First-principles data

r2SCAN+rVV10 run on Cs2AgPS4 (space group Fddd) finished: mean atomic volume = 31 Å3/atom
HSEsol run on La2IBr2 (space group C2/m) finished: magnetic moment per atom = 0.0 Bohr magnetons per atom
r2SCAN+rVV10 run on Na2Fe2OS2 (space group I4/mmm) finished: magnetic moment per atom = 0.0 Bohr magnetons per atom
DFT (r2SCAN) run on Th3MnSb4N2 (space group P4/nmm) finished: mean atomic volume = 25 Å3/atom
DFT (r2SCAN) run on BaSrTc2O6 (space group P4/mmm) finished: density ρ = 6.72 g/cm3, ΔE vs. competing phases = 6 meV per atom, atomization energy per atom = 5.76 eV atom⁻¹
r2SCAN+rVV10 run on LuOBr (space group R-3m) finished: theoretical Eg^dir = 4.36 eV
hybrid DFT (HSE06) run on AgAlS2 (space group P3m1) finished: theoretical Eg = 2.9 eV [experimental value: AgAlS2 (chalcopyrite, I-42d): band gap = 3.13 eV]
r2SCAN+D4 run on SBr2·H2O (space group P21) finished: mean atomic volume = 20 Å3/atom